Simulation summary

| Crystal | Space group | Theory | Energy of mixing from Na3HF2 and Na3HCl2 in the P-3m1 structure [meV/atom] |
|---|---|---|---|
| Na₆H₂ClF₃ | Cm, No. 8 | HSEsol | 39.64 |
| Na6H2Cl3F | Cm | hybrid DFT (HSE06) | 29.85 |